First-principles data

formula & case & functional & magnitude of ν$_{imag}$ [cm^-1] & r(Zn–Si) for the extra bond linking the two reactants [Å] & Zn–Si Mayer BO (additional inter-reactant bond) & Hirshfeld charge of the first reactant fragment [e] \\
\hline
the transition state of the gas-phase ligand exchange ZnH(C2H5) + SiH4 → ZnH2 + SiH3CH2CH3 & singlet path & ωB97X-D3(BJ) & 437 & 2.40 & 0.44 & 0.10 \\